[PBE] rhombohedral CsO3Cl in R3m, #160, -1.5% biaxial strain in the (11-20) plane: out-of-plane strain normal to (11-20) = 1.085 %